First-principles data

amorphous InGaZnO<sub>4</sub>, Ga atom (bonded to 4 O; 3.11 Å from the defect) at interstitial H (charge -1; as a hydroxyl; nearest metals Zn at 2.4 Å, Ga at 2.5 Å, Ga at 2.7 Å, Zn at 2.9 Å and Zn at 2.9 Å) by r2SCAN (remark: not checked against measurements; a learned potential made the glass; it may ionize in a larger cell; metals trap two of the electrons, and in HSE06 such forms are almost never as stable as charge +1; without the cell's charged background, about 0.2 eV higher per unit of positive charge; with the core hole its sign may differ) => initial-state Ga 1s binding-energy shift (relative to its element's mean in the defect-free film) -0.09 eV, initial-state Ga 1s binding-energy shift (relative to the same atom without the defect) -0.02 eV
ScCp3 adsorbed on α-cristobalite SiO2(101) with 4.9 single silanols per nm², coverage 0.61 per nm², intact by rev-vdW-DF2//r²SCAN+rVV10 (remark: the same calculation in r2SCAN+rVV10 missed its lab check; partly dissociated, with a bond stretched by over 18%) => adsorption energy (negative if bound) -1.09 eV